{"compound": "isolated neutral Sr–Au diatomic system", "system": "pair energy minus the sum of the isolated-atom energies, lowest state found", "method": "scalar-relativistic r2SCAN", "remark": "not checked against measurements", "interaction energy (2.4 Å apart) [eV]": -2.392}
{"compound": "isolated neutral B–Te diatomic system", "system": "pair energy minus the sum of the isolated-atom energies, lowest state found", "method": "scalar-relativistic CCSD(T)", "remark": "not checked against measurements", "interaction energy (1 Å apart) [eV]": 53.04, "interaction energy (1.1 Å apart) [eV]": 34.12, "interaction energy (1.2 Å apart) [eV]": 20.98, "interaction energy (1.3 Å apart) [eV]": 11.84, "interaction energy (1.4 Å apart) [eV]": 5.627, "interaction energy (1.5 Å apart) [eV]": 1.524}
{"compound": "isolated neutral Al–Nb diatomic system", "system": "pair energy minus the sum of the isolated-atom energies, lowest state found", "method": "scalar-relativistic ωB97M-V", "remark": "not checked against measurements", "interaction energy (0.5 Å apart) [eV]": 1061.7, "interaction energy (0.6 Å apart) [eV]": 591.6, "interaction energy (0.7 Å apart) [eV]": 358.2, "interaction energy (0.8 Å apart) [eV]": 232.4, "interaction energy (0.9 Å apart) [eV]": 155.8, "interaction energy (1 Å apart) [eV]": 104.4}
{"compound": "isolated neutral B–Fe diatomic system", "system": "pair energy minus the sum of the isolated-atom energies, lowest state found", "method": "scalar-relativistic CCSD(T)", "remark": "not checked against measurements", "interaction energy (0.35 Å apart) [eV]": 757.4, "interaction energy (0.4 Å apart) [eV]": 540.4, "interaction energy (0.45 Å apart) [eV]": 396.4, "interaction energy (0.5 Å apart) [eV]": 293.6, "interaction energy (0.6 Å apart) [eV]": 160.1, "interaction energy (0.7 Å apart) [eV]": 87.81}
{"compound": "an isolated pair of neutral Si and Au atoms", "system": "lowest electronic state found, relative to the separate atoms", "method": "scalar-relativistic ωB97M-V", "remark": "not checked against measurements", "interaction energy (0.25 Å apart) [eV]": 10294.8, "interaction energy (0.3 Å apart) [eV]": 6593.6, "interaction energy (0.35 Å apart) [eV]": 4438.4, "interaction energy (0.4 Å apart) [eV]": 3092.5, "interaction energy (0.45 Å apart) [eV]": 2199.6, "interaction energy (0.5 Å apart) [eV]": 1592.4}
{"compound": "isolated neutral V–Y diatomic system", "system": "pair energy minus the sum of the isolated-atom energies, lowest state found", "method": "scalar-relativistic CCSD(T)", "remark": "not checked against measurements", "interaction energy (0.35 Å apart) [eV]": 4216.0, "interaction energy (0.4 Å apart) [eV]": 2896.4, "interaction energy (0.45 Å apart) [eV]": 2067.7, "interaction energy (0.5 Å apart) [eV]": 1522.1, "interaction energy (0.6 Å apart) [eV]": 870.0, "interaction energy (0.7 Å apart) [eV]": 519.1}
{"compound": "an isolated pair of neutral Se and Mo atoms", "system": "lowest electronic state found, relative to the separate atoms", "method": "scalar-relativistic MP2", "remark": "not checked against measurements", "interaction energy (0.45 Å apart) [eV]": 3032.3, "interaction energy (0.5 Å apart) [eV]": 2199.6, "interaction energy (0.6 Å apart) [eV]": 1163.2, "interaction energy (0.7 Å apart) [eV]": 669.5, "interaction energy (0.8 Å apart) [eV]": 412.2, "interaction energy (0.9 Å apart) [eV]": 262.8}
{"compound": "isolated neutral Si–Xe diatomic system", "system": "pair energy minus the sum of the isolated-atom energies, lowest state found", "method": "scalar-relativistic LDA", "remark": "not checked against measurements", "interaction energy (0.6 Å apart) [eV]": 832.0, "interaction energy (0.7 Å apart) [eV]": 507.6, "interaction energy (0.8 Å apart) [eV]": 317.7, "interaction energy (0.9 Å apart) [eV]": 208.5, "interaction energy (1 Å apart) [eV]": 142.5, "interaction energy (1.1 Å apart) [eV]": 99.92}
{"compound": "isolated neutral Mg–Co diatomic system", "system": "pair energy minus the sum of the isolated-atom energies, lowest state found", "method": "scalar-relativistic PBE0", "remark": "not checked against measurements", "interaction energy (0.45 Å apart) [eV]": 875.3, "interaction energy (0.5 Å apart) [eV]": 641.7, "interaction energy (0.6 Å apart) [eV]": 369.1, "interaction energy (0.7 Å apart) [eV]": 226.7, "interaction energy (0.8 Å apart) [eV]": 140.6, "interaction energy (0.9 Å apart) [eV]": 85.93}
{"compound": "isolated neutral Al–Y diatomic system", "system": "pair energy minus the sum of the isolated-atom energies, lowest state found", "method": "scalar-relativistic Hartree-Fock", "remark": "not checked against measurements", "interaction energy (1.8 Å apart) [eV]": 6.559, "interaction energy (2 Å apart) [eV]": 3.133, "interaction energy (2.2 Å apart) [eV]": 1.132, "interaction energy (2.4 Å apart) [eV]": 0.102}
{"compound": "an isolated pair of neutral H and Hg atoms", "system": "lowest electronic state found, relative to the separate atoms", "method": "scalar-relativistic PBE0", "remark": "not checked against measurements", "interaction energy (0.3 Å apart) [eV]": 538.5, "interaction energy (0.35 Å apart) [eV]": 372.7, "interaction energy (0.4 Å apart) [eV]": 264.6, "interaction energy (0.45 Å apart) [eV]": 191.1, "interaction energy (0.5 Å apart) [eV]": 140.0, "interaction energy (0.6 Å apart) [eV]": 78.01}
{"compound": "isolated neutral Si–Sc diatomic system", "system": "pair energy minus the sum of the isolated-atom energies, lowest state found", "method": "scalar-relativistic ωB97M-V", "remark": "not checked against measurements", "interaction energy (1.6 Å apart) [eV]": 4.657, "interaction energy (1.8 Å apart) [eV]": 1.047, "interaction energy (2 Å apart) [eV]": -0.523, "interaction energy (2.2 Å apart) [eV]": -1.237}
{"compound": "an isolated pair of neutral V and Co atoms", "system": "lowest electronic state found, relative to the separate atoms", "method": "scalar-relativistic LDA", "remark": "not checked against measurements", "interaction energy (1.1 Å apart) [eV]": 25.86, "interaction energy (1.2 Å apart) [eV]": 11.42, "interaction energy (1.3 Å apart) [eV]": 3.286, "interaction energy (1.4 Å apart) [eV]": -1.078, "interaction energy (1.5 Å apart) [eV]": -3.275, "interaction energy (1.6 Å apart) [eV]": -4.259}
{"compound": "isolated neutral Ca–Sc diatomic system", "system": "pair energy minus the sum of the isolated-atom energies, lowest state found", "method": "scalar-relativistic LDA", "remark": "not checked against measurements", "interaction energy (1.8 Å apart) [eV]": 2.773, "interaction energy (2 Å apart) [eV]": 0.887, "interaction energy (2.2 Å apart) [eV]": 0.056, "interaction energy (2.4 Å apart) [eV]": -0.360, "interaction energy (2.6 Å apart) [eV]": -0.627, "interaction energy (2.8 Å apart) [eV]": -0.785}
{"compound": "isolated neutral Ne–Fe diatomic system", "system": "pair energy minus the sum of the isolated-atom energies, lowest state found", "method": "scalar-relativistic Hartree-Fock", "remark": "not checked against measurements", "interaction energy (0.15 Å apart) [eV]": 9019.4, "interaction energy (0.2 Å apart) [eV]": 5122.9, "interaction energy (0.25 Å apart) [eV]": 3199.3, "interaction energy (0.3 Å apart) [eV]": 2154.8, "interaction energy (0.35 Å apart) [eV]": 1503.2, "interaction energy (0.4 Å apart) [eV]": 1032.0}
{"compound": "isolated neutral Nb–Os diatomic system", "system": "pair energy minus the sum of the isolated-atom energies, lowest state found", "method": "scalar-relativistic MP2", "remark": "not checked against measurements; lacks spin-orbit coupling, which matters here; less sure, as one determinant describes the pair poorly; far from CCSD(T), as second order isn't enough", "interaction energy (1.8 Å apart) [eV]": -7.732}